First-principles data

C6Cl4O2 [P21/c], +0.75% equibiaxial strain in (001)
functional: LDA
computed smallest direct gap: 1.447 eV

C23H6F10O2S2 [P-1]
functional: HSE06+D3(BJ)
computed smallest direct gap: 2.026 eV